Simulation summary

With r2SCAN, we obtain for a Zn atom (bonded to 5 O; 2.80 Å from the defect) at interstitial H (charge -1; as H on metal; nearest metals Ga at 1.6 Å, Ga at 1.8 Å, Zn at 2.8 Å, Ga at 3.1 Å and In at 3.2 Å) in amorphous indium gallium zinc oxide with an atomic ratio of In:Ga:Zn = 1:4:1 (remark: not checked against measurements; a learned potential made the glass; usually not the lowest form at this charge; without the cell's charged background, about 0.2 eV higher per unit of positive charge; with the core hole its sign may differ) a Zn 1s binding energy shift in the initial-state approximation, relative to the Zn mean in the pristine film of -0.50 eV and an initial-state Zn 1s core-level binding energy shift relative to the same atom in the defect-free structure of -0.29 eV.

Calculations on a single cobalt adatom on Ta(110) whose surface layer is a quarter Au with PBEsol (remark: the same calculation in r2SCAN+rVV10 missed its lab check on metal adatoms; the added element's arrangement is assumed) yield an atomic adsorption energy with respect to the isolated atom (negative means binding) of -5.174 eV.

Calculations on SiH3N(CH3)2 on the Co/Si-terminated (100) surface of CoSi at an initial CO coverage of 3.4 nm⁻² (1.17 nm² of surface per periodic cell) with optB88-vdW//rev-vdW-DF2 (remark: the same calculation in rev-vdW-DF2 missed its lab check on clean surfaces; an adsorbed state may be short-lived; it may split as it lands) yield an Ead (negative = bound) of -2.21 eV.

With HSE06+D3(BJ)//r2SCAN+rVV10, we obtain for a 6-atom W cluster on bare rutile TiO2(110) (lowest form found, unreacted with the surface) (remark: the same calculation in r2SCAN+rVV10 missed its lab check; rests on an intact structure that is metastable against reacting with the surface; the program warned about an electronic state; depends on the slab's thickness) a binding energy per atom relative to isolated adatoms (positive = bound) of 2.37 eV and a fragmentation energy into adsorbed clusters of 4 and 2 atoms of 3.54 eV.